DFT results

1. Cr2MnS2Se2 (F-43m): r2SCAN computed bandgap energy 0.97 eV
2. ordered MgSn0.5Ge0.5N2 (Pmn21): phonons at Γ and the response to a field (r2SCAN) static relative permittivity supplied to AMSET 9.2, effective polar optical phonon energy 83 meV
3. Hf2AuAl3 (R-3m), (10-11) surface: r2SCAN+rVV10 E_surf 2.04 J/m2
4. ordered Mg0.5Zn0.5Te0.5Se0.5 (R3m): r2SCAN+rVV10 formation energy per atom -0.86 eV/atom
5. HgNb6Te8 (P-3): r2SCAN+rVV10 B0 71 GPa
6. HfS3 (P21/m), temperature: 300: HSE06+D3 lattice thermal conductivity along the most conductive direction at 300 K from the Boltzmann transport equation with HSE06 26.22 W/(m K), mean phonon thermal conductivity κph at 300 K for isotopically pure material (Boltzmann transport, HSE06) 14.12 W/(m K), proportion of heat-carrying phonon scattering due to 4-phonon interactions at 300 K (Peierls-Boltzmann equation, HSE06 hybrid functional) 8.7 %, phonon mean free path at 50% cumulative lattice thermal conductivity at 300 K (BTE, HSE06) 83.9 nm, a-axis lattice thermal conductivity at 300 K (BTE, HSE06) 13.39 W/(m K), κph,b (300 K, HSE06 BTE) 26.22 W/(m K)
7. CdAlSbTe (Cc): HSEsol volume 31.1 Å³/atom
8. CaO3Zn2 (Cmc21): phonons at Γ and the response to a field (r2SCAN) static relative permittivity supplied to AMSET 8.8, effective polar optical phonon energy 68 meV
9. Cu2GeS2Te2Zn (C2): HSE06 computed bandgap energy 1.06 eV
10. Cu3PS4 (Pmn21): Boltzmann equation in r2SCAN fractional contribution of intermode tunnelling to κph at T = 300 K from the phonon Boltzmann equation in r2SCAN 3.39 %, r2SCAN anisotropy ratio (max/min) of the lattice thermal conductivity κL at 300 K 1.4, lowest directional κL at 300 K (r2SCAN) 4.17 W/(m K), mode-averaged phonon linewidth normalized by frequency at 300 K with the r2SCAN meta-GGA 3.1 %, lattice thermal conductivity (κxx + κyy + κzz)/3 at 300 K (r2SCAN, BTE) 4.81 W/(m K)
11. Zn3Mo2O9 (P21/m): r2SCAN optical permittivity ε_opt 3.49, minimum optical phonon frequency at q = 0 60 cm-1, highest zone-centre vibrational frequency including the LO shift 1006 cm-1
12. La2HgC2 (I4/mmm): PBEsol formation energy per atom 0.04 eV/atom
13. LiSiS2 (P2/m): r2SCAN ε∞ (r2SCAN) 5.03
14. InN2Y (Pna21): r2SCAN computed Kane energy EP of the lowest direct interband transition 0.11 eV
15. CaCuSi2 (Cmcm): r2SCAN volume 17.4 Å³/atom
16. C3NbTa2 (Immm): the Boltzmann equation for a metal (on r2SCAN's electron-phonon coupling, with PBEsol's spin-orbit correction) electron mean free path λ at 300 K (r2SCAN, with any SOC correction) 3.7 nm, ρph(300 K) from r2SCAN with any SOC correction 22.43 micro-ohm cm, r2SCAN resistivity of a square wire of width 8 nm at 300 K, including any spin-orbit correction 25.4 micro-ohm cm, Drude relaxation time at 300 K 3.93 fs, r2SCAN electrical resistivity anisotropy ratio (max/min, including any SOC correction) 1.17, phonon-limited resistivity at 300 K along the most conductive direction (r2SCAN, with any spin-orbit correction) 20.71 micro-ohm cm